Simulation summary

Crystal, Symmetry, System, Functional, Remark, Result
normal As-As bond close to the interface between Al2O3 and the As-terminated In0.5Ga0.5As(001) surface, -, "1.2 Å into the In0.5Ga0.5As from interface 1, the upper As-terminated (001) face of In0.5Ga0.5As against Al2O3, at a site bonded to 1 As + 1 Ga + 1 In", DFT-r2SCAN, one site in one model; shallow levels aren't counted, charge state stable throughout the band gap of In0.5Ga0.5As 0.00 e
"Si0.5Ge0.5(100)-(2×1), with one H on each dimer atom", -, "etch step (*Si)GeH3 + *Si-H → *Si + *Si + GeH4(g) (GeH4 leaving, with a neighbour's H; once the site has reacted with 2 H2), at the Ge that starts bonded to H at 1.53, H at 1.53, H at 1.54 and Si at 2.39 Å, whose 2.39 Å bond breaks, 1.22 nm² cell", r2SCAN+rVV10, "its k-points omit Γ, so the gap may be too wide; one random arrangement of the alloy", "theoretical electronic gap of the starting thin slab model, counting surface states 1.79 eV; theoretical energy gap Eg of the thin slab with its surface states at the transition state 0.76 eV"
AbA/BaB/AbA/BaB-stacked 4-layer MoS2, -, "stacking order: bottom → top, anions: uppercase", HSE06 on r2SCAN+rVV10 geometries, not checked against measurements, theoretical band gap 1.6 eV
"N in an interstitial site at the coincidence boundary between MoSi2(110) (tetragonal) and SiC(111) (3C polytype, Si-terminated)", -, "one solute per 0.71 nm² of interface, lattice-matched at 4:9 surface cells with a 0.1° twist, mismatch strain of -2% and -2.3% taken up by SiC", DFT-PBEsol, "not checked against measurements; an idealized interface, with no sites tried inside the SiC", ground-state-site segregation energy from an interstitial site in bulk MoSi2 (negative if energetically favourable) -4.19 eV
LuSi, "Cmcm, #63", substitutional Si on the Lu sublattice paired with a single Lu vacancy, r2SCAN + transition-state theory with r2SCAN vibrations, this method missed its lab check on diffusion in compounds; its lowest form is 2 × Lu vacancy plus Si interstitial; a lower path may exist, "log₁₀ of the defect's own diffusivity parallel to a (cm²/s, not multiplied by defect concentration) at 300 °C -17.2"
non-crystalline In–Ga–Zn oxide with [In]:[Ga]:[Zn] = 3:1:1, -, "O atom (bonded to 3 In; 3.27 Å from the defect) at an O vacancy holding one H (charge +1; as H on metal; the missing O was bonded to 2 In and 2 Zn; nearest metals Zn at 2.0 Å, In at 2.1 Å, In at 2.4 Å, Zn at 2.6 Å and Zn at 3.1 Å)", LAK on r2SCAN geometries, such values missed their lab check; a learned potential made the glass, ¹⁷O quadrupole coupling C_Q (eQV_zz/h) 5.78 MHz
non-crystalline Ga-Zn oxide of metal composition Ga:Zn = 1:1, -, "O atom (bonded to 3 Ga and 1 Zn; to 2 Ga and 1 Zn without the defect; 3.50 Å from the defect) at an O vacancy holding two H (charge 0; as two H on metals; the missing O was bonded to 2 Ga and 2 Zn; nearest metals Ga at 1.9 Å, Zn at 2.3 Å, Zn at 2.7 Å, Zn at 3.0 Å and Ga at 3.0 Å)", DFT-r2SCAN, not checked against measurements; a learned potential made the glass; with the core hole its sign may differ, "O 1s binding energy shift in the initial-state approximation, relative to the O mean in the pristine film 0.54 eV; O 1s BE shift (initial state only, same atom, defective minus pristine) 0.46 eV"
HCl on hydroxylated monoclinic HfO2(001) with 7.6 bridging OH per nm², -, "not dissociated, surface concentration 0.95E14 cm-2", r2SCAN+rVV10, "not checked against measurements; at best metastable, as a reacted form is lower in r2SCAN+rVV10", adsorbate binding energy Eb (more negative = stronger binding) -0.40 eV
CH3N(C)CH2CNCH2 + O → CH3N(C)CH2CNCH + OH reaction with all species adsorbed on Ni(111), -, -, harmonic transition-state theory on r2SCAN+rVV10//rev-vdW-DF2, the same calculation in rev-vdW-DF2 missed its lab check on barriers, "log10 k_fwd (s⁻¹ per site, unit coverages) at 200 °C 2.0; log10 k_fwd (s⁻¹ per site, unit coverages) at 300 °C 4.0; log10 k_fwd (s⁻¹ per site, unit coverages) at 400 °C 5.4; log10 of the site-normalized backward rate constant in s⁻¹ at unit coverages, 300 °C 1.9"
alpha-Al2O3, -, Se replacing O, DFT-r2SCAN, this charge state isn't settled, nearest-neighbor Se-O distance (charge state +6) 1.69 Å; displacement of Se from the lattice site in charge state +6 1.25 Å; nearest-neighbor Se-O distance (charge state +5) 1.71 Å; displacement of Se from the lattice site in charge state +5 1.25 Å; nearest-neighbor Se-O distance (charge state +4) 1.76 Å; displacement of Se from the lattice site in charge state +4 1.25 Å
SrTiO3 with the perovskite structure, -, "(001) film at +0.5% biaxial strain, space group Ima2, pseudocubic axes a ≤ b", DFT-PBEsol, "the same calculation in r2SCAN+rVV10 missed its lab check; the cell is polar, so this may be a frozen ferroelectric's response; its symmetry isn't settled; r2SCAN+rVV10 missed a lab check of how strain shifts anatase's soft mode; omits the quantum motion that keeps real SrTiO3 non-polar", soft-mode frequency along the a axis 23 cm^-1; wavenumber of the soft transverse optical phonon polarised along b 23 cm^-1; soft phonon frequency for polarization along c 28 cm^-1; soft-mode share of the a-axis lattice permittivity 0.56; ratio of the soft-mode dielectric strength to the ionic permittivity along b 0.56; ratio of the soft-mode dielectric strength to the ionic permittivity along c 0.63
N(O) substitutional point defect at the 180° domain wall with (010) wall plane in FE orthorhombic Pca2_1 Hf0.5Zr0.5O2, -, "for a defect in the -1 charge state on the 4-fold oxygen site at (0.25, 0.25, 0.25) of the nonpolar parent cell, one per 53 Å² of wall, cation layers alternating along c, tetragonal distortion unreversed, polar layers in registry, wall advancing without O leaving its cation tetrahedron", r2SCAN on r2SCAN+rVV10 geometries, not checked against measurements, "domain-wall motion barrier without the defect, for the same wall area 0.158 eV"
4H-SiC, -, "Ca replacing Si, 4H, site Si_k, q = +1, 2S = 3, n_def = 1 × 10²⁰ cm⁻³, no phonon-carrier scattering, directional avg.", PBEsol (partly with r2SCAN force constants) + T-matrix and Boltzmann transport, "the same calculation in r2SCAN missed its lab check on dopants that give free carriers; the defect's scattering is probably a little low; leaves out scattering by the defect's spin or reorientation; from a small supercell, whose images affect the defect strongly", lattice thermal conductivity κL at 200 K 224 W/(m·K); lattice thermal conductivity κL at 400 K 113 W/(m·K); lattice thermal conductivity κL at 600 K 80.0 W/(m·K)
transition state in the aqueous oxidation of the Ge-Ge bond of GeH2(GeH3)-GeH3 (a cluster model of germanium) by peracetic acid, -, "3 further explicit waters, etchant at 1 mol/L, one-step oxidation; at this point: 2 Ge-O bonds form, Ge-Ge breaks and O-O breaks", ωB97M-V/SMD//B3LYP-D4, "probably too high, as this functional overestimates saddles with a long O-O bond", Wiberg bond order between the central Ge and the leaving Ge 0.73; intrinsic atomic orbital (IAO) charge on the Ge center 0.21 e; leaving-germanium IAO charge 0.39 e; Ge-O Wiberg bond order (forming bond) 0.17
monoclinic As2Se3, -, "Br replacing Se, 4e site, 2-fold As coordination, ⟨d⟩ = 2.43 Å", DD-RSH-CAM, this method missed its lab check, maximum stable charge state 1 e; lower end of the stable charge-state range -1 e
one HCl molecule on free-standing monolayer h-BN with a ten-atom hole (two fused rings) whose 8 rim atoms each carry one H, -, "the relaxed defect's two sides differ, and one is called the upper, in its physisorption well on the upper side", r2SCAN+rVV10, -, maximum displacement d_max of any atom in the sheet 0.41 Å; net magnetic moment 0.00 Bohr magnetons